Ti3NbAl12 [Im-3m, cubic] / OFR2 / reflectance at 589 nm: 49.15 % / refractive index at 589 nm: 3.058 / extinction coefficient at 589 nm: 2.754 / refractive index at 193 nm: 0.985 / extinction coefficient at 193 nm: 3.253
ReSTe [F-43m, cubic], +3% strain along [110], no Poisson relaxation / DFT-r2SCAN (remark: doubtful: the gap is so narrow that the bands may be crossed or inverted) / calculated smallest direct gap: 0.591 eV
W2B3 [Cmcm, orthorhombic], with the lattice vectors of Cr2B3 / DFT-HSE06 / density of states within about 0.2 eV of the Fermi level: 0.259 states/eV per atom
Mn5Pt [Cmmm, orthorhombic] / DFT-r2SCAN / density of states within about 0.4 eV of the Fermi level: 0.796 states/eV per atom / largest spin moment on one atom: 3.272 μB
ordered Sn1.5Si1.5C4 [R3m, rhombohedral], pressurized to 3 GPa / DFT-r2SCAN / volume: 12.0 Å³/atom
Pd2Fe3Co2 [Imm2] / DFT-r2SCAN (remark: doubtful: it relaxed to a cell whose proportions differ from the given one's by over 8%) / volume: 12.8 Å³/atom
TiBrI2 [Ama2, orthorhombic], +1% strain applied along the [010] axis / M06-SX / net moment: 0.25 μB/atom
Cu2ZnCdGa2S6 [P1], +2.4% biaxial strain in the (001) plane, other dimensions held / r²SCAN+D3(BJ) / hole mass (harmonic mean over directions): 0.480 m_e / energy relative to the unstrained cell: 12.84 meV/atom / mean in-plane stress, positive in tension: 4.167 GPa